Relaxed structures from a DFT study of an ordered alloy with Rh on 1 of 16 Mo sites in Mo (Im-3m); neutral Mo15Rh cell of symmetry Pm-3m, in tension along [100]

They can include metastable forms, forms that only their symmetry keeps from distorting, and reference structures, such as a clean host or a free molecule. Many lattices were held, and may come from another functional.

The crystal with its guest (Mo15Rh), relaxed in r2SCAN with the lattice free:
{"group": "Pm-3m", "cell": {"a": 6.289}, "sites": [["Mo", "1b", 0.5, 0.5, 0.5], ["Mo", "3c", 0, 0.5, 0.5], ["Mo", "3d", 0, 0, 0.5], ["Mo", "8g", 0.2529, 0.2529, 0.2529], ["Rh", "1a", 0, 0, 0]]}

The crystal with its guest (Mo15Rh), relaxed in r2SCAN with its tensile strain held at 1% and its other strains free:
{"group": "P4/mmm", "cell": {"a": 6.272, "c": 6.352}, "sites": [["Mo", "1b", 0, 0, 0.5], ["Mo", "1c", 0.5, 0.5, 0], ["Mo", "1d", 0.5, 0.5, 0.5], ["Mo", "2e", 0, 0.5, 0.5], ["Mo", "2f", 0, 0.5, 0], ["Mo", "8r", 0.2528, 0.2528, 0.2531], ["Rh", "1a", 0, 0, 0]]}

The crystal with its guest (Mo15Rh), relaxed in r2SCAN with its tensile strain held at 2.5% and its other strains free:
{"group": "P4/mmm", "cell": {"a": 6.246, "c": 6.447}, "sites": [["Mo", "1b", 0, 0, 0.5], ["Mo", "1c", 0.5, 0.5, 0], ["Mo", "1d", 0.5, 0.5, 0.5], ["Mo", "2e", 0, 0.5, 0.5], ["Mo", "2f", 0, 0.5, 0], ["Mo", "8r", 0.2527, 0.2527, 0.2534], ["Rh", "1a", 0, 0, 0]]}

The crystal with its guest (Mo15Rh), relaxed in r2SCAN with its tensile strain held at 5% and its other strains free:
{"group": "P4/mmm", "cell": {"a": 6.206, "c": 6.604}, "sites": [["Mo", "1b", 0, 0, 0.5], ["Mo", "1c", 0.5, 0.5, 0], ["Mo", "1d", 0.5, 0.5, 0.5], ["Mo", "2e", 0, 0.5, 0.5], ["Mo", "2f", 0, 0.5, 0], ["Mo", "8r", 0.2523, 0.2523, 0.2539], ["Rh", "1a", 0, 0, 0]]}

The crystal with its guest (Mo15Rh), relaxed in r2SCAN with its tensile strain held at 7.5% and its other strains free:
{"group": "P4/mmm", "cell": {"a": 6.161, "c": 6.761}, "sites": [["Mo", "1b", 0, 0, 0.5], ["Mo", "1c", 0.5, 0.5, 0], ["Mo", "1d", 0.5, 0.5, 0.5], ["Mo", "2e", 0, 0.5, 0.5], ["Mo", "2f", 0, 0.5, 0], ["Mo", "8r", 0.2518, 0.2518, 0.2546], ["Rh", "1a", 0, 0, 0]]}

The crystal with its guest (Mo15Rh), relaxed in r2SCAN with its tensile strain held at 10% and its other strains free:
{"group": "P4/mmm", "cell": {"a": 6.115, "c": 6.918}, "sites": [["Mo", "1b", 0, 0, 0.5], ["Mo", "1c", 0.5, 0.5, 0], ["Mo", "1d", 0.5, 0.5, 0.5], ["Mo", "2e", 0, 0.5, 0.5], ["Mo", "2f", 0, 0.5, 0], ["Mo", "8r", 0.2511, 0.2511, 0.2555], ["Rh", "1a", 0, 0, 0]]}

The crystal with its guest (Mo15Rh), relaxed in r2SCAN with its tensile strain held at 11.25% and its other strains free:
{"group": "P4/mmm", "cell": {"a": 6.087, "c": 6.997}, "sites": [["Mo", "1b", 0, 0, 0.5], ["Mo", "1c", 0.5, 0.5, 0], ["Mo", "1d", 0.5, 0.5, 0.5], ["Mo", "2e", 0, 0.5, 0.5], ["Mo", "2f", 0, 0.5, 0], ["Mo", "8r", 0.2505, 0.2505, 0.2562], ["Rh", "1a", 0, 0, 0]]}

The crystal with its guest (Mo15Rh), relaxed in r2SCAN with its tensile strain held at 15% and its other strains free:
{"group": "P4/mmm", "cell": {"a": 5.994, "c": 7.233}, "sites": [["Mo", "1b", 0, 0, 0.5], ["Mo", "1c", 0.5, 0.5, 0], ["Mo", "1d", 0.5, 0.5, 0.5], ["Mo", "2e", 0, 0.5, 0.5], ["Mo", "2f", 0, 0.5, 0], ["Mo", "8r", 0.249, 0.249, 0.2579], ["Rh", "1a", 0, 0, 0]]}

The crystal with its guest (Mo15Rh), relaxed in r2SCAN with its tensile strain held at 13.75% and its other strains free:
{"group": "P4/mmm", "cell": {"a": 6.026, "c": 7.154}, "sites": [["Mo", "1b", 0, 0, 0.5], ["Mo", "1c", 0.5, 0.5, 0], ["Mo", "1d", 0.5, 0.5, 0.5], ["Mo", "2e", 0, 0.5, 0.5], ["Mo", "2f", 0, 0.5, 0], ["Mo", "8r", 0.2493, 0.2493, 0.2577], ["Rh", "1a", 0, 0, 0]]}

The crystal with its guest (Mo15Rh), relaxed in r2SCAN with its tensile strain held at 12.5% and its other strains free:
{"group": "P4/mmm", "cell": {"a": 6.058, "c": 7.076}, "sites": [["Mo", "1b", 0, 0, 0.5], ["Mo", "1c", 0.5, 0.5, 0], ["Mo", "1d", 0.5, 0.5, 0.5], ["Mo", "2e", 0, 0.5, 0.5], ["Mo", "2f", 0, 0.5, 0], ["Mo", "8r", 0.2499, 0.2499, 0.2571], ["Rh", "1a", 0, 0, 0]]}

The crystal with its guest (Mo15Rh), relaxed in PBEsol with the lattice free:
{"group": "Pm-3m", "cell": {"a": 6.249}, "sites": [["Mo", "1b", 0.5, 0.5, 0.5], ["Mo", "3c", 0, 0.5, 0.5], ["Mo", "3d", 0, 0, 0.5], ["Mo", "8g", 0.2531, 0.2531, 0.2531], ["Rh", "1a", 0, 0, 0]]}

The crystal with its guest (Mo15Rh), relaxed in PBEsol with its tensile strain held at 1% and its other strains free:
{"group": "P4/mmm", "cell": {"a": 6.231, "c": 6.312}, "sites": [["Mo", "1b", 0, 0, 0.5], ["Mo", "1c", 0.5, 0.5, 0], ["Mo", "1d", 0.5, 0.5, 0.5], ["Mo", "2e", 0, 0.5, 0.5], ["Mo", "2f", 0, 0.5, 0], ["Mo", "8r", 0.253, 0.253, 0.2533], ["Rh", "1a", 0, 0, 0]]}

The crystal with its guest (Mo15Rh), relaxed in PBEsol with its tensile strain held at 2.5% and its other strains free:
{"group": "P4/mmm", "cell": {"a": 6.205, "c": 6.405}, "sites": [["Mo", "1b", 0, 0, 0.5], ["Mo", "1c", 0.5, 0.5, 0], ["Mo", "1d", 0.5, 0.5, 0.5], ["Mo", "2e", 0, 0.5, 0.5], ["Mo", "2f", 0, 0.5, 0], ["Mo", "8r", 0.2528, 0.2528, 0.2536], ["Rh", "1a", 0, 0, 0]]}

The crystal with its guest (Mo15Rh), relaxed in PBEsol with its tensile strain held at 5% and its other strains free:
{"group": "P4/mmm", "cell": {"a": 6.161, "c": 6.562}, "sites": [["Mo", "1b", 0, 0, 0.5], ["Mo", "1c", 0.5, 0.5, 0], ["Mo", "1d", 0.5, 0.5, 0.5], ["Mo", "2e", 0, 0.5, 0.5], ["Mo", "2f", 0, 0.5, 0], ["Mo", "8r", 0.2524, 0.2524, 0.2542], ["Rh", "1a", 0, 0, 0]]}

The crystal with its guest (Mo15Rh), relaxed in PBEsol with its tensile strain held at 7.5% and its other strains free:
{"group": "P4/mmm", "cell": {"a": 6.115, "c": 6.718}, "sites": [["Mo", "1b", 0, 0, 0.5], ["Mo", "1c", 0.5, 0.5, 0], ["Mo", "1d", 0.5, 0.5, 0.5], ["Mo", "2e", 0, 0.5, 0.5], ["Mo", "2f", 0, 0.5, 0], ["Mo", "8r", 0.2517, 0.2517, 0.2549], ["Rh", "1a", 0, 0, 0]]}

The crystal with its guest (Mo15Rh), relaxed in PBEsol with its tensile strain held at 10% and its other strains free:
{"group": "P4/mmm", "cell": {"a": 6.067, "c": 6.874}, "sites": [["Mo", "1b", 0, 0, 0.5], ["Mo", "1c", 0.5, 0.5, 0], ["Mo", "1d", 0.5, 0.5, 0.5], ["Mo", "2e", 0, 0.5, 0.5], ["Mo", "2f", 0, 0.5, 0], ["Mo", "8r", 0.2508, 0.2508, 0.2558], ["Rh", "1a", 0, 0, 0]]}

The crystal with its guest (Mo15Rh), relaxed in PBEsol with its tensile strain held at 12.5% and its other strains free:
{"group": "P4/mmm", "cell": {"a": 6.007, "c": 7.03}, "sites": [["Mo", "1b", 0, 0, 0.5], ["Mo", "1c", 0.5, 0.5, 0], ["Mo", "1d", 0.5, 0.5, 0.5], ["Mo", "2e", 0, 0.5, 0.5], ["Mo", "2f", 0, 0.5, 0], ["Mo", "8r", 0.2497, 0.2497, 0.2569], ["Rh", "1a", 0, 0, 0]]}

The crystal with its guest (Mo15Rh), relaxed in PBEsol with its tensile strain held at 15% and its other strains free:
{"group": "P4/mmm", "cell": {"a": 5.937, "c": 7.186}, "sites": [["Mo", "1b", 0, 0, 0.5], ["Mo", "1c", 0.5, 0.5, 0], ["Mo", "1d", 0.5, 0.5, 0.5], ["Mo", "2e", 0, 0.5, 0.5], ["Mo", "2f", 0, 0.5, 0], ["Mo", "8r", 0.2492, 0.2492, 0.256], ["Rh", "1a", 0, 0, 0]]}

The crystal with its guest (Mo15Rh), relaxed in PBEsol with its tensile strain held at 11.25% and its other strains free:
{"group": "P4/mmm", "cell": {"a": 6.038, "c": 6.952}, "sites": [["Mo", "1b", 0, 0, 0.5], ["Mo", "1c", 0.5, 0.5, 0], ["Mo", "1d", 0.5, 0.5, 0.5], ["Mo", "2e", 0, 0.5, 0.5], ["Mo", "2f", 0, 0.5, 0], ["Mo", "8r", 0.2503, 0.2503, 0.2565], ["Rh", "1a", 0, 0, 0]]}

The crystal with its guest (Mo15Rh), relaxed in RPBE with the lattice free:
{"group": "Pm-3m", "cell": {"a": 6.341}, "sites": [["Mo", "1b", 0.5, 0.5, 0.5], ["Mo", "3c", 0, 0.5, 0.5], ["Mo", "3d", 0, 0, 0.5], ["Mo", "8g", 0.2531, 0.2531, 0.2531], ["Rh", "1a", 0, 0, 0]]}

The crystal with its guest (Mo15Rh), relaxed in RPBE with its tensile strain held at 1% and its other strains free:
{"group": "P4/mmm", "cell": {"a": 6.323, "c": 6.404}, "sites": [["Mo", "1b", 0, 0, 0.5], ["Mo", "1c", 0.5, 0.5, 0], ["Mo", "1d", 0.5, 0.5, 0.5], ["Mo", "2e", 0, 0.5, 0.5], ["Mo", "2f", 0, 0.5, 0], ["Mo", "8r", 0.253, 0.253, 0.2533], ["Rh", "1a", 0, 0, 0]]}

The crystal with its guest (Mo15Rh), relaxed in RPBE with its tensile strain held at 2.5% and its other strains free:
{"group": "P4/mmm", "cell": {"a": 6.297, "c": 6.5}, "sites": [["Mo", "1b", 0, 0, 0.5], ["Mo", "1c", 0.5, 0.5, 0], ["Mo", "1d", 0.5, 0.5, 0.5], ["Mo", "2e", 0, 0.5, 0.5], ["Mo", "2f", 0, 0.5, 0], ["Mo", "8r", 0.2528, 0.2528, 0.2537], ["Rh", "1a", 0, 0, 0]]}

The crystal with its guest (Mo15Rh), relaxed in RPBE with its tensile strain held at 5% and its other strains free:
{"group": "P4/mmm", "cell": {"a": 6.253, "c": 6.658}, "sites": [["Mo", "1b", 0, 0, 0.5], ["Mo", "1c", 0.5, 0.5, 0], ["Mo", "1d", 0.5, 0.5, 0.5], ["Mo", "2e", 0, 0.5, 0.5], ["Mo", "2f", 0, 0.5, 0], ["Mo", "8r", 0.2524, 0.2524, 0.2544], ["Rh", "1a", 0, 0, 0]]}

The crystal with its guest (Mo15Rh), relaxed in RPBE with its tensile strain held at 7.5% and its other strains free:
{"group": "P4/mmm", "cell": {"a": 6.208, "c": 6.817}, "sites": [["Mo", "1b", 0, 0, 0.5], ["Mo", "1c", 0.5, 0.5, 0], ["Mo", "1d", 0.5, 0.5, 0.5], ["Mo", "2e", 0, 0.5, 0.5], ["Mo", "2f", 0, 0.5, 0], ["Mo", "8r", 0.2518, 0.2518, 0.2552], ["Rh", "1a", 0, 0, 0]]}

The crystal with its guest (Mo15Rh), relaxed in RPBE with its tensile strain held at 10% and its other strains free:
{"group": "P4/mmm", "cell": {"a": 6.16, "c": 6.975}, "sites": [["Mo", "1b", 0, 0, 0.5], ["Mo", "1c", 0.5, 0.5, 0], ["Mo", "1d", 0.5, 0.5, 0.5], ["Mo", "2e", 0, 0.5, 0.5], ["Mo", "2f", 0, 0.5, 0], ["Mo", "8r", 0.251, 0.251, 0.2563], ["Rh", "1a", 0, 0, 0]]}

The crystal with its guest (Mo15Rh), relaxed in RPBE with its tensile strain held at 12.5% and its other strains free:
{"group": "P4/mmm", "cell": {"a": 6.101, "c": 7.134}, "sites": [["Mo", "1b", 0, 0, 0.5], ["Mo", "1c", 0.5, 0.5, 0], ["Mo", "1d", 0.5, 0.5, 0.5], ["Mo", "2e", 0, 0.5, 0.5], ["Mo", "2f", 0, 0.5, 0], ["Mo", "8r", 0.2498, 0.2498, 0.2578], ["Rh", "1a", 0, 0, 0]]}

The crystal with its guest (Mo15Rh), relaxed in RPBE with its tensile strain held at 15% and its other strains free:
{"group": "P4/mmm", "cell": {"a": 6.034, "c": 7.292}, "sites": [["Mo", "1b", 0, 0, 0.5], ["Mo", "1c", 0.5, 0.5, 0], ["Mo", "1d", 0.5, 0.5, 0.5], ["Mo", "2e", 0, 0.5, 0.5], ["Mo", "2f", 0, 0.5, 0], ["Mo", "8r", 0.2492, 0.2492, 0.2578], ["Rh", "1a", 0, 0, 0]]}

The crystal with its guest (Mo15Rh), relaxed in RPBE with its tensile strain held at 11.25% and its other strains free:
{"group": "P4/mmm", "cell": {"a": 6.131, "c": 7.054}, "sites": [["Mo", "1b", 0, 0, 0.5], ["Mo", "1c", 0.5, 0.5, 0], ["Mo", "1d", 0.5, 0.5, 0.5], ["Mo", "2e", 0, 0.5, 0.5], ["Mo", "2f", 0, 0.5, 0], ["Mo", "8r", 0.2504, 0.2504, 0.2572], ["Rh", "1a", 0, 0, 0]]}
